Within rev-vdW-DF2//r²SCAN+rVV10, the reaction C2H5O* → C2H4 + OH* at a full inhibitor layer of ethanol (bound by EtOH + OH* → C2H5O* + H2O; 3.4 per nm²) on a-SiO<sub>2</sub> with a surface OH coverage of 4.1 per nm² (1.45 nm² surface unit cell) (remark: r2SCAN+rVV10 missed its lab check on layers' densities and losses; one patch of a glass that a learned potential made; the slab has a lower form) is found to have an activation barrier of 2.38 eV, a reaction energy to the adsorbed products of 0.51 eV, an overall reaction energy to the desorbed, non-interacting products of 0.92 eV and a desorption energy of the gaseous by-product of 0.41 eV.